Task: estimate the PBEsol result for NbO6Pb2Sc (space group Pmm2, no. 25) (-0.8% [010] uniaxial strain) (remark: doubtful).
Answer: effective mass of electrons 0.87 m_e

Task: estimate the r²SCAN result for GaIn2O6Sc (space group R3, no. 146).
Answer: effective mass of electrons 0.30 m_e

Q: What does PBE give for Ga4AlP5 (space group I-4m2) (remark: doubtful)?
A: The effective mass of electrons is 0.36 m_e.

Task: estimate the PBE result for Br3ClLi4 (space group Pm-3m, no. 221).
Answer: effective mass of electrons 0.38 m_e